Task: estimate the GLLB-SC result for calcite-type GaBO3 (remark: doubtful).
Answer: direction-averaged hole mass mh (harmonic mean) 1.528 m_e

Task: estimate the r²SCAN result for PrH3O3 (P63/m) (remark: doubtful).
Answer: direction-averaged hole mass mh (harmonic mean) 8.467 m_e

Q: What does PBEsol give for Pb3ZrTi2O9 (Cmmm) (at 5 GPa)?
A: The direction-averaged hole mass mh (harmonic mean) is 0.439 m_e.

Q: What does PBE give for TiSi2O6 (C2) (ε_biax = -1% in the (001) plane)?
A: The direction-averaged hole mass mh (harmonic mean) is 2.632 m_e, the strain energy per atom is 0.795 meV per atom and the mean in-plane stress (negative in compression) is -0.633 GPa.

Q: What does GLLB-SC give for BaSrHf2O6 (P4/mmm) ([110] axis strained uniaxially by +2%) (remark: doubtful)?
A: The direction-averaged hole mass mh (harmonic mean) is 1.522 m_e.

Q: What does PBE give for BaSrHfTiO6 (Pmmm)?
A: The direction-averaged hole mass mh (harmonic mean) is 1.269 m_e.

Q: What does r²SCAN give for CuAlSe2 (R-3m) (remark: doubtful)?
A: The direction-averaged hole mass mh (harmonic mean) is 0.582 m_e.

Task: estimate the PBEsol result for Ag3InS2 (Ibam).
Answer: direction-averaged hole mass mh (harmonic mean) 0.164 m_e